Simulation summary

Compound & Case & Method & Remark & Thermochemical threshold energy at 0 K [eV] \\
\hline
gas-phase negative ion formation via e⁻ + GaOI → GaI⁻ + O & - & r2SCAN-D4//ωB97X-D3(BJ) & not checked against measurements & 2.81 \\
gas-phase ion-pair formation e⁻ + HfCp(OMe)3 → HfCp(OMe)2⁺ + OCH3⁻ + e⁻ & - & B2GP-PLYP-D3(BJ)//ωB97X-D3(BJ) & not checked against measurements & 9.01 \\
electron-impact fragmentation of Si(O)H(OH) gas into the cation SiH(OH)⁺ and the atomic anion O⁻ & - & PBE0-D3(BJ)//ωB97X-D3(BJ) & not checked against measurements & 13.39 \\
dissociative ionization of gaseous InCl2(OH) by electron impact to give InCl2 + OH⁺ + 2 e⁻ & - & CCSD(T)//ωB97X-D3(BJ) & not checked against measurements & 16.48 \\
the gas-phase dissociative ionization e⁻ + Hf(OtBu)4 → Hf(OtBu)3 + OtBu⁺ (rearranged) + 2 e⁻ & - & r2SCAN-D4//ωB97X-D3(BJ) & not checked against measurements & 10.94 \\
the gas-phase ion-pair formation e⁻ + BHCl2 → BHCl⁺ + Cl⁻ + e⁻ & - & CCSD(T)//ωB97X-D3(BJ) & not checked against measurements & 9.19 \\
gas-phase dissociative electron attachment e⁻ + Mo(vinyl)F5 → Mo(vinyl)F4 + F⁻ & - & PBE0-D3(BJ)//ωB97X-D3(BJ) & not checked against measurements & -0.20 \\
the gas-phase dissociative electron attachment e⁻ + RuCl3Br → RuCl3⁻ + Br & - & CCSD(T)//ωB97X-D3(BJ) & not checked against measurements; some of this molecule's thresholds have a large triples correction; a ground state's spin is unsure & -1.88 \\
the gas-phase dissociative ionization e⁻ + SbHCl2 → SbCl2 + H⁺ + 2 e⁻ & - & B2GP-PLYP-D3(BJ)//ωB97X-D3(BJ) & not checked against measurements & 16.08 \\
gas-phase electron-impact dissociative ionization Sr(allyl) + e⁻ → Sr⁺ + allyl + 2e⁻ & - & ωB97M-V//ωB97X-D3(BJ) & not checked against measurements & 7.21 \\
dissociative ionization of gaseous InH(OH)2 by electron impact to give InH(OH) + OH⁺ + 2 e⁻ & - & ωB97M-V//ωB97X-D3(BJ) & not checked against measurements & 16.73 \\
the gas-phase dissociative ionization e⁻ + NO → N⁺ + O + 2 e⁻ & - & PBE0-D3(BJ)//ωB97X-D3(BJ) & not checked against measurements & 21.21 \\
gas-phase dissociative electron attachment e⁻ + MoCpF → MoF + Cp⁻ & - & ωB97M-V//ωB97X-D3(BJ) & not checked against measurements & 2.23 \\
gas-phase dissociative electron attachment e⁻ + WF5(NEt2) → WF5 + NEt2⁻ & - & PBE0-D3(BJ)//ωB97X-D3(BJ) & not checked against measurements & 2.48 \\
gas-phase dissociative ionization e⁻ + GeMe2(CF3) → GeMe(CF3) + CH3⁺ + 2 e⁻ & - & B2GP-PLYP-D3(BJ)//ωB97X-D3(BJ) & not checked against measurements & 11.82 \\
gas-phase dissociative electron attachment e⁻ + SbCl2(OEt) → SbCl2⁻ + OEt & - & CCSD(T)//ωB97X-D3(BJ) & not checked against measurements; a ground state's spin is unsure; a structure keeps a stray imaginary mode & 1.35 \\
gas-phase dissociative electron attachment e⁻ + Y(OMe)3 → Y(OMe)2⁻ + OCH3 & - & r2SCAN-D4//ωB97X-D3(BJ) & not checked against measurements & 3.87 \\
the gas-phase dissociative electron attachment e⁻ + i-C3F7I → CF3CFI⁻ + CF3 & parent molecule: heptafluoro-2-iodopropane & B2GP-PLYP-D3(BJ)//ωB97X-D3(BJ) & not checked against measurements & 1.45 \\
gas-phase dissociative electron attachment e⁻ + SnMe3(NHMe) → SnMe3 + NHMe⁻ & - & B2GP-PLYP-D3(BJ)//ωB97X-D3(BJ) & not checked against measurements & 2.61 \\
gas-phase dissociative ionization e⁻ + Zn(OH)(dmap) → Zn(OH) + dmap⁺ (rearranged) + 2 e⁻ & dmap: 1-dimethylamino-2-propoxo & B2GP-PLYP-D3(BJ)//ωB97X-D3(BJ) & not checked against measurements & 9.03 \\
gas-phase dissociative ionization e⁻ + SiCl2(py) → SiCl(py)⁺ + Cl + 2 e⁻ & py: pyridine & PBE0-D3(BJ)//ωB97X-D3(BJ) & not checked against measurements & 10.02 \\
dissociative electron ionisation of an isolated YOBr molecule giving neutral YBr, O⁺ and 2 outgoing electrons & - & r2SCAN-D4//ωB97X-D3(BJ) & not checked against measurements & 20.92 \\
dissociative electron ionisation of an isolated SnOF molecule giving neutral SnF, O⁺ and 2 outgoing electrons & - & B2GP-PLYP-D3(BJ)//ωB97X-D3(BJ) & not checked against measurements & 17.01 \\
the gas-phase dissociative ionization e⁻ + Co(allyl)(CO)3 → Co(allyl)(CO)2 + CO⁺ + 2 e⁻ & - & B2GP-PLYP-D3(BJ)//ωB97X-D3(BJ) & not checked against measurements & 15.63 \\
gas-phase dissociative ionization e⁻ + Se(OH)(OEt) → Se(OH) + OEt⁺ (rearranged) + 2 e⁻ & - & CCSD(T)//ωB97X-D3(BJ) & not checked against measurements & 8.83 \\
gas-phase dissociative ionization e⁻ + HfCl3(StBu) → HfCl2(StBu)⁺ (rearranged) + Cl + 2 e⁻ & - & r2SCAN-D4//ωB97X-D3(BJ) & not checked against measurements & 11.66 \\
gas-phase dissociative ionization e⁻ + GeMe2(OMe)2 → GeMe2(OMe) + OCH3⁺ (rearranged) + 2 e⁻ & - & ωB97M-V//ωB97X-D3(BJ) & not checked against measurements & 11.17 \\
gas-phase negative ion formation via e⁻ + SiH3(OCH2CF3) → SiH2(OCH2CF3)⁻ + H & - & CCSD(T)//ωB97X-D3(BJ) & not checked against measurements & 2.15 \\
the gas-phase dissociative ionization e⁻ + PCl4 → PCl3 + Cl⁺ + 2 e⁻ & - & ωB97M-V//ωB97X-D3(BJ) & not checked against measurements & 13.89 \\
electron-impact ion-pair formation from gas-phase GeH2(SiH3) producing GeH2⁻ and SiH3⁺ & - & CCSD(T)//ωB97X-D3(BJ) & not checked against measurements & 9.09 \\
gas-phase dissociative electron attachment e⁻ + AlCl3(NMe3) → AlCl2(NMe3)⁻ + Cl & - & r2SCAN-D4//ωB97X-D3(BJ) & not checked against measurements & 4.25 \\
gas-phase dissociative ionization e⁻ + RhCp(PF3) → Rh(PF3)⁺ + Cp + 2 e⁻ & - & PBE0-D3(BJ)//ωB97X-D3(BJ) & not checked against measurements; a ground state's spin is unsure & 10.56 \\